First-principles data

## BaZrIr (space group P4/nmm, tetragonal)
r2SCAN meta-GGA results
density of states within about 0.2 eV of the Fermi level: 0.918 states/eV per atom

## Pd2AuBi (space group Fm-3m, cubic)
DFT (PBEsol) results
density of states within about 0.2 eV of the Fermi level: 0.368 states/eV per atom
mean Fermi velocity: 7.836 10⁵ m/s

## Fe7Co2 (space group P-3m1), (0001) surface, 14.6 Å film
r2SCAN meta-GGA results
density of states within about 0.2 eV of the Fermi level: 0.511 states/eV per atom
spin polarisation near the Fermi level: -50.12 %
largest spin moment on one atom: 3.044 μB

## NbTe5 (space group Cmcm, orthorhombic), two-dimensional crystal, 2-layer
SCAN+rVV10 results
density of states within about 0.2 eV of the Fermi level: 0.412 states/eV per atom

## Ir2Si(100) (space group Pnma, orthorhombic), film thickness 5.3 Å
r2SCAN meta-GGA results
remark: doubtful
density of states within about 0.2 eV of the Fermi level: 0.746 states/eV per atom

## Au3Ga2Al, slab cut parallel to the (001) plane, t_film ≈ 10 Å, surface ∥ parent {001}_tet, Ag replacing the outermost Au
HSE06 hybrid DFT results
density of states within about 0.2 eV of the Fermi level: 0.168 states/eV per atom

## NbO-type tungsten mononitride(110), film thickness 12.5 Å
r2SCAN+SOC results
density of states within about 0.2 eV of the Fermi level: 0.417 states/eV per atom

## Y3ScAl4(110) (space group P4/mmm, tetragonal), film thickness 7.4 Å
r2SCAN meta-GGA results
density of states within about 0.2 eV of the Fermi level: 0.897 states/eV per atom

## CrIr2Rh (space group I4/mmm, tetragonal)
DFT (PBEsol) results
density of states within about 0.2 eV of the Fermi level: 1.018 states/eV per atom
mean Fermi velocity: 4.308 10⁵ m/s
spin polarisation near the Fermi level: 15.94 %
shear modulus (Hill average): 203.6 GPa
Young's modulus (Hill average): 504.6 GPa
elastic constant C11: 526.8 GPa

## TaMo2S3Se3 (space group Cm, monoclinic)
DFT-LDA results
density of states within about 0.2 eV of the Fermi level: 0.361 states/eV per atom

## Sc2Au3Ag(110) (space group P4mm, tetragonal), film thickness 7.4 Å
HSEsol results
density of states within about 0.2 eV of the Fermi level: 0.521 states/eV per atom

## MgPd3P, slab cut parallel to the (010) plane, about 8 Å thick, orientation given in the ordered crystal's axes, with mercury in place of the outermost magnesium
OFR2 results
density of states within about 0.2 eV of the Fermi level: 0.569 states/eV per atom